First-principles data

## oxygen-deficient Al-doped rutile TiO2 (2 Ti-site Al and 1 O vacancy in 8 f.u.), lowest arrangement found, (110) film strained 50% of the way to the lattice of MoO2, space group Cm
DFT (LDA) results
remark: not checked against measurements
E(strained) − E(stress-free): 49.8 meV per formula unit
mean of the two in-plane principal stresses (tension taken as positive): 1.1 GPa
in-plane epitaxial strain applied through basal lattice constant a (positive for tension): 3.45 %
in-plane lattice-mismatch strain via c (negative if compressive): -2.89 %

## hexagonal La2O3 in P-3m1, Rh on La's site, in the growth that favours it most, with chemical potentials relative to the elements of 0 eV for Rh and -6.43 eV for La
r²SCAN with HSE06 band edges results
remark: not checked against measurements
formation energy in the +5 charge state with the Fermi level at the valence band maximum: -3.25 eV
formation energy in the +4 charge state with the Fermi level at the valence band maximum: -1.79 eV
formation energy in the +3 charge state with the Fermi level at the valence band maximum: -1.97 eV
formation energy in the +2 charge state with the Fermi level at the valence band maximum: -0.91 eV
formation energy in the +1 charge state with the Fermi level at the valence band maximum: 0.57 eV
formation energy in the 0 charge state with the Fermi level at the valence band maximum: 2.09 eV

## amorphous In-Ga-Zn oxide (In:Ga:Zn = 5:1:3), O atom (bonded to 3 In; 3.09 Å from the defect) at interstitial H (charge +1; as a hydroxyl; nearest metals In at 2.5 Å, In at 2.5 Å, In at 3.0 Å, In at 3.0 Å and In at 3.0 Å)
DFT-r2SCAN results
remark: not checked against measurements; a learned potential made the glass; without the cell's charged background, about 0.2 eV higher per unit of positive charge; with the core hole its sign may differ
O 1s XPS binding energy shift (initial-state approximation) referenced to the mean of all O sites in the defect-free film: -0.17 eV
O 1s binding energy shift in the initial-state approximation, relative to the same atom without the defect: -0.01 eV

## (10-14) NiCl2 surface, reaction Ni* + 2 Cl* + HCOOH(g) → Ni vacancy + NiCl(HCOO)(g) + HCl(g) at a top Ni atom (originally bonded to 5 Cl), lateral cell area of 1.44 nm²
r²SCAN+rVV10 results
remark: this method missed its lab check on which materials etch
net reaction energy per atom removed: 3.65 eV

## NaCl-type Al0.67Sc0.33N with Y substituting 2.08% of the cations, stress-free, Al31Sc16YN48 SQS supercell, one configuration
HSE06 on r²SCAN+rVV10 geometries results
remark: this method missed its lab check
calculated band gap (counting any defect levels): 2.31 eV

## the aqueous cleavage of the Si-F bond of Si(SiH3)3-F (a cluster model of silicon after a halogen's etch) by OH⁻, 3 further explicit waters, etchant at 1 mol/L, associative path
ωB97M-V/C-PCM//B3LYP-D4 results
remark: this method missed its lab check; in ωB97M-V/SMD it lies below a neighboring minimum, so is no barrier from that side
first transition-state free energy with respect to infinitely separated reactants (silicon–oxygen bond formation and hydrogen transfer, 25 °C): 14.6 kJ/mol

## bare Pt(111), ordered monolayer of the thiol C11H24S (R-SH → RS* + ½ H2, R = undecyl), 3.75 molecules per nm², 1 per cell
optB88-vdW on rev-vdW-DF2 geometries results
remark: not checked against measurements; noisy by about 0.05 eV
work function of the bare surface: 5.98 eV

## SiI2(ads) → SiI(ads) + I(ads) on Si-terminated Mo3Si(110)
r²SCAN+rVV10//rev-vdW-DF2 results
remark: the same calculation in rev-vdW-DF2 missed its lab check; no saddle, and the path may rise further
E_max(proposed path) − E(adsorbed reactant): 0.03 eV
apparent activation energy along the proposed path, relative to the reactant in the gas phase: -3.04 eV

## HF-assisted Si(NHSiH3)3-NH2 + H2O reaction (aqueous Si–N cleavage, silicon nitride cluster model), 1 M etchant, 3 more waters treated explicitly, associative channel
ωB97M-V/SMD//B3LYP-D4 results
remark: this method missed its lab check; the change with temperature is unreliable; ωB97M-V's Si-N barriers are far below those from measured etch rates
free energy of activation ΔG_act (80 °C, max. rise from reactants or any prior minimum, even off-path): 82.4 kJ/mol
log10 of the Eyring rate constant per bond (s⁻¹) at 80 °C and 1 M etchant: 0.7

## gas-phase dissociative electron attachment e⁻ + RuCpCl → RuCp⁻ + Cl
r²SCAN-D4//ωB97X-D3(BJ) results
remark: not checked against measurements; a ground state's spin is unsure
thermochemical threshold Eth(0 K): 4.39 eV

## clean C54-TiSi2(001), O atom (bonded to C, and to Ti of the surface) of intact adsorbed hexafluoroacetylacetone (enol), surface coverage 0.64 nm⁻²
r²SCAN ΔSCF on r²SCAN+rVV10 geometries results
remark: its lab check passed, but had no case like this; the thin slab distorts; the surface is metastable, as it has a lower form
O 1s binding energy (referenced to the Fermi level, calibrated to one measured line): 531.76 eV

## reaction Mo((CH3)3CN)* → Mo(CH3C(CH2)(CH3)N)* + H* on Mo/Si-terminated tetragonal MoSi2(110)
r²SCAN+rVV10//rev-vdW-DF2 results
remark: the same calculation in rev-vdW-DF2 missed its lab check; the barrier may be too low, as DFT didn't follow the whole path
barrier height from the adsorbed reactant to the transition state: 1.42 eV